DFT results

Calculations on AlAu5Sr2 (space group I4mm, tetragonal) with r²SCAN yield an Au 5d orbital occupancy per atom of 9.8, a band center ε_5d − E_F of occupied Au states of -4.75 eV, an Al 3p orbital occupancy per atom of 2.6 and a band center ε_3p − E_F of occupied Al states of -3.39 eV. With r²SCAN, we obtain for Cu3FePd12 (space group P4/mmm, tetragonal) a Fe 3d orbital occupancy per atom of 6.3, a band center ε_3d − E_F of occupied Fe states of -4.07 eV, a Pd 4d orbital occupancy per atom of 9.3, a band center ε_4d − E_F of occupied Pd states of -2.74 eV, a Cu 3d orbital occupancy per atom of 9.8 and a band center ε_3d − E_F of occupied Cu states of -2.08 eV. Calculations on Mg23Y6 (space group Fm-3m, cubic) with r²SCAN yield an Y 4d orbital occupancy per atom of 2.5 and a band center ε_4d − E_F of occupied Y states of -1.08 eV. With r²SCAN, we obtain for Co2MnV (space group Fm-3m, cubic) a V 3d orbital occupancy per atom of 4.0, a band center ε_3d − E_F of occupied V states of -2.30 eV, a Mn 3d orbital occupancy per atom of 5.7, a band center ε_3d − E_F of occupied Mn states of -2.55 eV, a Co 3d orbital occupancy per atom of 7.8 and a band center ε_3d − E_F of occupied Co states of -2.50 eV. Calculations on Ba6In3Zn (space group P21/m, monoclinic) with r²SCAN yield a Ba 5p orbital occupancy per atom of 6.0, a band center ε_5p − E_F of occupied Ba states of -14.40 eV, a Zn 3d orbital occupancy per atom of 10, a band center ε_3d − E_F of occupied Zn states of -7.21 eV, an In 5s orbital occupancy per atom of 1.6 and a band center ε_5s − E_F of occupied In states of -4.97 eV. Calculations on AsBLaRh3 (space group Cmcm, orthorhombic) with r²SCAN yield a La 5d orbital occupancy per atom of 1.9, a band center ε_5d − E_F of occupied La states of -2.84 eV, a La 4f orbital occupancy per atom of 0.2, a band center ε_4f − E_F of occupied La states of -1.91 eV, a Rh 4d orbital occupancy per atom of 8.2 and a band center ε_4d − E_F of occupied Rh states of -3.04 eV. With r2SCAN+rVV10, we obtain for AtSe4Ta (space group P-1, triclinic) a Ta 5d orbital occupancy per atom of 3.8, a Se 4p orbital occupancy per atom of 4.1, a band center ε_4p − E_F of occupied Se states of -2.98 eV, an At 6p orbital occupancy per atom of 5.2 and a band center ε_6p − E_F of occupied At states of -1.11 eV. Calculations on BaTi3Nb4O17 (space group Cmcm) with r²SCAN yield a Ba 5p orbital occupancy per atom of 5.9, a normalized first moment of the occupied Ba 5p projected density of states about the VBM of -10.62 eV, a Ti 3d orbital occupancy per atom of 1.9, a normalized first moment of the occupied Ti 3d projected density of states about the VBM of -3.24 eV, a Nb 4d orbital occupancy per atom of 2.5 and a normalized first moment of the occupied Nb 4d projected density of states about the VBM of -3.94 eV. With r2SCAN+rVV10, we obtain for RbKCd2Br6 (space group C2/c) a Br 4p orbital occupancy per atom of 5.7 and a normalized first moment of the occupied Br 4p projected density of states about the VBM of -1.11 eV. With r2SCAN+rVV10, we obtain for Ce2Cs2NpS6 (space group C2/m, monoclinic) a Np 5f orbital occupancy per atom of 3.9, a normalized first moment of the occupied Np 5f projected density of states about the VBM of -1.82 eV, a S 3p orbital occupancy per atom of 4.7 and a normalized first moment of the occupied S 3p projected density of states about the VBM of -3.03 eV. Calculations on Al4Ge2MoW2 (space group C2, monoclinic) with r²SCAN yield a Ge 4s orbital occupancy per atom of 1.2, a band center ε_4s − E_F of occupied Ge states of -9.00 eV, a Ge 4p orbital occupancy per atom of 2.8 and a band center ε_4p − E_F of occupied Ge states of -4.06 eV. With r²SCAN, we obtain for Li2ThGeSe4 (space group P2/m) a Th 6d orbital occupancy per atom of 2.3, a Th 5f orbital occupancy per atom of 0.6, a normalized first moment of the occupied Th 5f projected density of states about the VBM of -1.80 eV, a Ge 4s orbital occupancy per atom of 1.9, a normalized first moment of the occupied Ge 4s projected density of states about the VBM of -6.46 eV and a Ge 4p orbital occupancy per atom of 1.8. With r2SCAN+rVV10, we obtain for La6SbSn2Te3 (space group C2/m, monoclinic) a Sn 5p orbital occupancy per atom of 3.0, a band center ε_5p − E_F of occupied Sn states of -1.20 eV, a Sb 5s orbital occupancy per atom of 1.5, a band center ε_5s − E_F of occupied Sb states of -9.10 eV, a Sb 5p orbital occupancy per atom of 3.7 and a band center ε_5p − E_F of occupied Sb states of -2.24 eV. With r²SCAN, we obtain for Ni4As3Se5 (space group R3) a Se 4p orbital occupancy per atom of 4.4 and a band center ε_4p − E_F of occupied Se states of -4.34 eV. With r²SCAN, we obtain for Au2Si2Sr (space group I4/mmm, tetragonal) an Au 5d orbital occupancy per atom of 9.6, a band center ε_5d − E_F of occupied Au states of -5.66 eV, a Si 3p orbital occupancy per atom of 3.1 and a band center ε_3p − E_F of occupied Si states of -3.75 eV. With r2SCAN+rVV10, we obtain for La3Bi2Se (space group Immm) a La 5d orbital occupancy per atom of 2.0, a La 4f orbital occupancy per atom of 0.2, a band center ε_4f − E_F of occupied La states of -1.93 eV, a Bi 6s orbital occupancy per atom of 1.6, a band center ε_6s − E_F of occupied Bi states of -10.85 eV and a Bi 6p orbital occupancy per atom of 3.7. Calculations on AgAu5In (space group C2/c, monoclinic) with r²SCAN yield an Ag 4d orbital occupancy per atom of 9.9, a band center ε_4d − E_F of occupied Ag states of -4.45 eV, an Au 5d orbital occupancy per atom of 9.7, a band center ε_5d − E_F of occupied Au states of -4.46 eV, an In 5s orbital occupancy per atom of 1.4 and a band center ε_5s − E_F of occupied In states of -5.82 eV. Calculations on Al4Cu8Zn (space group Pmm2, orthorhombic) with r²SCAN yield a Cu 3d orbital occupancy per atom of 9.8, a band center ε_3d − E_F of occupied Cu states of -3.71 eV, a Zn 3d orbital occupancy per atom of 10, a band center ε_3d − E_F of occupied Zn states of -7.67 eV, an Al 3p orbital occupancy per atom of 2.7 and a band center ε_3p − E_F of occupied Al states of -4.28 eV. Calculations on AgCl5GeTl2 (space group Cmc21, orthorhombic) with r2SCAN+rVV10 yield a Tl 6s orbital occupancy per atom of 1.9, a normalized first moment of the occupied Tl 6s projected density of states about the VBM of -3.49 eV, a Tl 6p orbital occupancy per atom of 0.8, an Ag 4d orbital occupancy per atom of 9.9, a normalized first moment of the occupied Ag 4d projected density of states about the VBM of -1.90 eV and a Ge 4s orbital occupancy per atom of 1.9. Calculations on Au2BiTe (space group R-3m, rhombohedral) with r2SCAN+rVV10 yield an Au 5d orbital occupancy per atom of 9.6, a band center ε_5d − E_F of occupied Au states of -4.57 eV, a Bi 6s orbital occupancy per atom of 1.9, a band center ε_6s − E_F of occupied Bi states of -11.06 eV, a Bi 6p orbital occupancy per atom of 3.2 and a band center ε_6p − E_F of occupied Bi states of -3.37 eV. Calculations on Ba2CaN4W (space group Pbca, orthorhombic) with r²SCAN yield a Ba 5p orbital occupancy per atom of 6.0, a normalized first moment of the occupied Ba 5p projected density of states about the VBM of -11.78 eV, a W 5d orbital occupancy per atom of 3.9, a normalized first moment of the occupied W 5d projected density of states about the VBM of -2.90 eV, a N 2p orbital occupancy per atom of 4.4 and a normalized first moment of the occupied N 2p projected density of states about the VBM of -1.52 eV. Calculations on Cl6Fr2KTl (space group Fm-3m, cubic) with r2SCAN+rVV10 yield a K 3p orbital occupancy per atom of 6.0, a normalized first moment of the occupied K 3p projected density of states about the VBM of -10.90 eV, a Tl 6s orbital occupancy per atom of 1.0, a normalized first moment of the occupied Tl 6s projected density of states about the VBM of -5.54 eV, a Tl 6p orbital occupancy per atom of 1.4 and a Cl 3p orbital occupancy per atom of 5.6. Calculations on K3CrH7 (space group Fmm2) with r²SCAN yield a K 3p orbital occupancy per atom of 6.0, a normalized first moment of the occupied K 3p projected density of states about the VBM of -13.34 eV, a Cr 3d orbital occupancy per atom of 5.1, a normalized first moment of the occupied Cr 3d projected density of states about the VBM of -0.86 eV, a H 1s orbital occupancy per atom of 1.3 and a normalized first moment of the occupied H 1s projected density of states about the VBM of -1.94 eV. With r2SCAN+rVV10, we obtain for As2NaSn2 (space group R-3m, rhombohedral) a Sn 5s orbital occupancy per atom of 1.5, a band center ε_5s − E_F of occupied Sn states of -6.73 eV, a Sn 5p orbital occupancy per atom of 2.3, an As 4s orbital occupancy per atom of 1.7, a band center ε_4s − E_F of occupied As states of -10.44 eV and an As 4p orbital occupancy per atom of 3.8. With r2SCAN+U, we obtain for F9Rb3VZn2 (space group P-3m1, trigonal) a Rb 4p orbital occupancy per atom of 6.0, a normalized first moment of the occupied Rb 4p projected density of states about the VBM of -10.98 eV, a Zn 3d orbital occupancy per atom of 10, a normalized first moment of the occupied Zn 3d projected density of states about the VBM of -6.59 eV, a V 3d orbital occupancy per atom of 3.4 and a normalized first moment of the occupied V 3d projected density of states about the VBM of -0.69 eV. With r²SCAN, we obtain for Bi2Pd8Sn (space group Immm, orthorhombic) a Pd 4d orbital occupancy per atom of 9.4, a band center ε_4d − E_F of occupied Pd states of -2.89 eV, a Sn 5s orbital occupancy per atom of 1.3, a band center ε_5s − E_F of occupied Sn states of -8.28 eV, a Sn 5p orbital occupancy per atom of 2.5 and a band center ε_5p − E_F of occupied Sn states of -4.23 eV. Calculations on KCd2GaO4 (space group I-42m) with r²SCAN yield a Ga 4p orbital occupancy per atom of 0.8, a normalized first moment of the occupied Ga 4p projected density of states about the VBM of -2.83 eV, an O 2p orbital occupancy per atom of 5.2 and a normalized first moment of the occupied O 2p projected density of states about the VBM of -1.70 eV. Calculations on Bi2In8Zn (space group Immm, orthorhombic) with r²SCAN yield a Bi 6s orbital occupancy per atom of 1.7, a band center ε_6s − E_F of occupied Bi states of -10.69 eV, a Bi 6p orbital occupancy per atom of 3.1 and a band center ε_6p − E_F of occupied Bi states of -2.69 eV. With r²SCAN, we obtain for Ni2RhSb (space group I-4m2) a Sb 5p orbital occupancy per atom of 3.4 and a band center ε_5p − E_F of occupied Sb states of -5.22 eV. With r2SCAN+rVV10, we obtain for Cd5S4Te (space group P3m1, trigonal) a Cd 4d orbital occupancy per atom of 10, a normalized first moment of the occupied Cd 4d projected density of states about the VBM of -8.93 eV, a Te 5s orbital occupancy per atom of 1.9, a normalized first moment of the occupied Te 5s projected density of states about the VBM of -11.24 eV, a Te 5p orbital occupancy per atom of 5.1 and a normalized first moment of the occupied Te 5p projected density of states about the VBM of -2.44 eV. Calculations on TiAs (titanium arsenide) (space group P63/mmc, hexagonal) with r²SCAN yield a Ti 3d orbital occupancy per atom of 2.9, a band center ε_3d − E_F of occupied Ti states of -2.51 eV, an As 4s orbital occupancy per atom of 1.6, a band center ε_4s − E_F of occupied As states of -11.69 eV, an As 4p orbital occupancy per atom of 3.9 and a band center ε_4p − E_F of occupied As states of -3.77 eV. With r²SCAN, we obtain for NaBC4N4 (sodium tetracyanoborate) (space group Fd-3m, cubic) a B 2p orbital occupancy per atom of 2.3, a normalized first moment of the occupied B 2p projected density of states about the VBM of -4.29 eV, a C 2p orbital occupancy per atom of 2.5, a normalized first moment of the occupied C 2p projected density of states about the VBM of -1.50 eV, a N 2p orbital occupancy per atom of 3.5 and a normalized first moment of the occupied N 2p projected density of states about the VBM of -0.66 eV.